First-principles data

theta-Al2O3, V_{Al}, charge -2, spin 1/2, on the Al site with 4 O at a mean 1.77 Å, about Cs symmetry, nucleus: Al with 4 O at 1.73 to 1.77 Å, 3.18 Å from the atom with the most spin by r2SCAN on HSE06 geometries (remark: the isotropic part lacks core polarization) => a_iso(²⁷Al) -0.57 MHz, b(²⁷Al) = (A_∥ − A_iso)/2 0.58 MHz
AlN, P_{Al}, charge +1, spin 1/2, about Cs symmetry, nucleus: Al with 4 N at 1.87 to 1.98 Å, 2.86 Å from the atom with the most spin, mean of 2 alike by DD-PBE0 on HSE06 geometries (remark: this charge is never the stable one; the isotropic part lacks core polarization) => a_iso(²⁷Al) -8.72 MHz, b(²⁷Al) = (A_∥ − A_iso)/2 2.79 MHz